| formula | symmetry | system | functional | remark | result |
|---|---|---|---|---|---|
| cubic palladium diselenide | - | Pb-for-Pd substitution, on 1 of 8 sublattice sites | WC | - | density of electronic states g(E) within roughly 0.4 eV on either side of the Fermi level 0.555 states/eV per atom |
| ordered Ge2.5Si1.5C3 | Cm | P-for-Ge substitution (site 5 of 5), on 1 of 20 sublattice sites | HSE | - | density of electronic states g(E) within roughly 0.4 eV on either side of the Fermi level 0.119 states/eV per atom |
| La2Pd4Ge3As | P4mm | - | LAK | - | density of electronic states g(E) within roughly 0.4 eV on either side of the Fermi level 0.464 states/eV per atom |
| NbVMo6 | P4/mmm | Ta-for-Nb substitution, on 1 of 4 sublattice sites | r²SCAN | - | density of electronic states g(E) within roughly 0.4 eV on either side of the Fermi level 0.511 states/eV per atom |
| Ba2Ag | P31m | Cd-for-Ag substitution (site 1 of 2), on 1 of 9 sublattice sites | HSE | - | density of electronic states g(E) within roughly 0.4 eV on either side of the Fermi level 1.008 states/eV per atom |
| Pd12Ag3Ge | P4/mmm | - | r²SCAN+SOC | - | density of electronic states g(E) within roughly 0.4 eV on either side of the Fermi level 0.850 states/eV per atom |
| bcc gold | - | - | SCAN | - | density of electronic states g(E) within roughly 0.4 eV on either side of the Fermi level 0.275 states/eV per atom |
| Mg3IrO6 | R-3 | - | GGA-PBEsol | not the ground state; doubtful: the moment doesn't fit the electron count, so bands are partly filled on this k-mesh | density of electronic states g(E) within roughly 0.4 eV on either side of the Fermi level 0.355 states/eV per atom; spin polarization near the Fermi level -1.12 %; largest atomic spin magnetic moment 1.196 Bohr magnetons |
| Y2RuNi | P4/mmm | - | HSE12s | - | density of electronic states g(E) within roughly 0.4 eV on either side of the Fermi level 0.337 states/eV per atom |
| Cd2HgO3 | R-3m | - | GGA-PBEsol | - | density of electronic states g(E) within roughly 0.4 eV on either side of the Fermi level 0.224 states/eV per atom; G_VRH 12.39 GPa; E_Hill 35.83 GPa; elastic modulus C11 131.5 GPa; elastic modulus C12 75.92 GPa; elastic modulus C13 94.14 GPa |
| MnHfAs2 | P-3m1 | neutral Mn vacancy, 32-atom cell | GGA-PBEsol | - | density of electronic states g(E) within roughly 0.4 eV on either side of the Fermi level 0.496 states/eV per atom; spin polarization near the Fermi level -8.98 %; net spin magnetization integrated over the cell 22.1 Bohr magnetons; largest atomic spin magnetic moment 3.288 Bohr magnetons |
| Sr2TiAlO6 | Fm-3m | neutral O vacancy, 40-atom supercell | MS1 | - | density of electronic states g(E) within roughly 0.4 eV on either side of the Fermi level 0.303 states/eV per atom |